[DFT-PBEsol] WMo3SSe7 (P3m1), neutral Mo-on-Se antisite (site 3 of 7), 36-atom cell: net spin magnetisation per cell = 2 μ_B, largest on-site spin moment = 1.899 μ_B
[DFT-PBEsol] AsGa6N3P2 (C222, orthorhombic), Hg dopant on a Ga site (Hg_{Ga}) (site 2 of 2), 8.33% Hg doping: net spin magnetisation per cell = 0.924 μ_B, largest on-site spin moment = 0.125 μ_B
[GAM] Bi2Cl2STe (P3m1, trigonal), Sb dopant on a Te site (Sb_{Te}), 25% Sb doping (remark: doubtful: the moment doesn't fit the electron count, so bands are partly filled on this k-mesh): net spin magnetisation per cell = 0.556 μ_B, largest on-site spin moment = 0.109 μ_B
[DFT-PBEsol] CuCNS (P63mc), Sn substituting for S, 1 in 8 (remark: doubtful): net spin magnetisation per cell = 0.093 μ_B
[DFT-PBEsol] Ca3Ge4Ir2 (C2/m, monoclinic), Fe dopant on an Ir site (Fe_{Ir}), 1 out of 8 (remark: doubtful): net spin magnetisation per cell = 0.421 μ_B, largest on-site spin moment = 0.525 μ_B
[DFT-HSE06] tetragonal SrHfO3 (I4/mcm), Ag substituting for Hf, 1 in 6 (remark: doubtful): net spin magnetisation per cell = 0.500 μ_B, largest on-site spin moment = 0.221 μ_B
[PBEsol+U] chalcopyrite ZnSnAs2 (I-42d), Co substituting for Sn, 1 in 10 (remark: doubtful: the moment doesn't fit the electron count, so bands are partly filled on this k-mesh): net spin magnetisation per cell = 1.242 μ_B, largest on-site spin moment = 1.602 μ_B
[DFT-r2SCAN] F6LiV (C2/m, monoclinic), neutral Li vacancy (Vac_{Li}), supercell of 32 atoms (remark: doubtful: the moment doesn't fit the electron count, so bands are partly filled on this k-mesh): net spin magnetisation per cell = 0.779 μ_B, largest on-site spin moment = 0.099 μ_B
[optB86b-vdW+U] CuOSeY (P4/nmm, tetragonal), Ni dopant on a Cu site (Ni_{Cu}), 1 out of 8: net spin magnetisation per cell = 0.999 μ_B, largest on-site spin moment = 0.873 μ_B
[TM] Ba2CuO6Te (I4/mmm, tetragonal), Se dopant on a Te site (Se_{Te}), 1 out of 4: net spin magnetisation per cell = 3.955 μ_B, largest on-site spin moment = 0.634 μ_B
[DFT-r2SCAN] Al2Fe (Fddd, orthorhombic), Mn dopant on a Fe site (Mn_{Fe}), 1 out of 16 (remark: doubtful: the moment doesn't fit the electron count, so bands are partly filled on this k-mesh): net spin magnetisation per cell = 0.846 μ_B, largest on-site spin moment = 2.301 μ_B
[DFT-r2SCAN] Cu2Rb2Te4Ti (C222, orthorhombic), Zn dopant on a Cu site (Zn_{Cu}) (site 2 of 2), 1 out of 8: net spin magnetisation per cell = 1 μ_B, largest on-site spin moment = 0.539 μ_B